DFT results

HSE06 hybrid DFT predicts that a complex of Sc replacing Hf and W replacing Hf in m-HfO2 (energetically preferred configuration in each charge state) (remark: not checked against measurements) has a change in formation energy at a hydrostatic volume change of -1.5% (charge +1, Fermi level at the valence band top) of -120 meV, a change in formation energy at a hydrostatic volume change of +1.5% (charge +1, Fermi level at the valence band top) of 94 meV, a change in formation energy at -2% biaxial strain in the (001) plane (charge +1, Fermi level at the valence band top) of -340 meV, a change in formation energy at +2% biaxial strain in the (001) plane (charge +1, Fermi level at the valence band top) of 190 meV, a change in formation energy at -1% strain under uniaxial stress along [100] (charge +1, Fermi level at the valence band top) of -66 meV and a change in formation energy at +1% strain under uniaxial stress along [100] (charge +1, Fermi level at the valence band top) of 63 meV.
HSE06 hybrid DFT gives a complex of C replacing Al and Ca replacing Al in α-Al2O3 [R-3c, no. 167] (energetically preferred configuration in each charge state) (remark: not checked against measurements) a change in formation energy at a hydrostatic volume change of -1.5% (charge -2, Fermi level at the valence band top) of 406 meV, a change in formation energy at a hydrostatic volume change of +1.5% (charge -2, Fermi level at the valence band top) of -416 meV, a change in formation energy at -2% biaxial strain in the (001) plane (charge -2, Fermi level at the valence band top) of 894 meV, a change in formation energy at +2% biaxial strain in the (001) plane (charge -2, Fermi level at the valence band top) of -1452 meV, a change in formation energy at -1% strain under uniaxial stress along [100] in the most favourable orientation (charge -2, Fermi level at the valence band top) of 83 meV and a change in formation energy at +1% strain under uniaxial stress along [100] in the most favourable orientation (charge -2, Fermi level at the valence band top) of -364 meV.
HSE06 hybrid DFT gives Nb on In's site in zinc-blende InP [F-43m] (in its lowest form at each charge) a change in formation energy at a hydrostatic volume change of -1.5% (charge 0) of -23 meV, a change in formation energy at a hydrostatic volume change of +1.5% (charge 0) of 23 meV, a change in formation energy at -2% biaxial strain in the (001) plane in the most favourable orientation (charge 0) of -36 meV, a change in formation energy at +2% biaxial strain in the (001) plane in the most favourable orientation (charge 0) of 24 meV, a change in formation energy at -1% strain under uniaxial stress along [110] in the most favourable orientation (charge 0) of -8 meV and a change in formation energy at +1% strain under uniaxial stress along [110] in the most favourable orientation (charge 0) of 6 meV.